| crystal | system | theory | remark | a_iso(⁶⁷Zn) [MHz] | ⁶⁷Zn dipolar hyperfine coupling T (A∥ = a_iso + 2T) [MHz] |
|---|---|---|---|---|---|
| ZnO | pair made of indium on the zinc site and a missing zinc atom, charge 0, spin 1/2, about C1 symmetry, nucleus: Zn with 4 O at 1.92 to 2.01 Å, 2.01 Å from the atom with the most spin | DD-PBE0 on HSE06 geometries | the isotropic part lacks core polarization | -17.4 | 2.25 |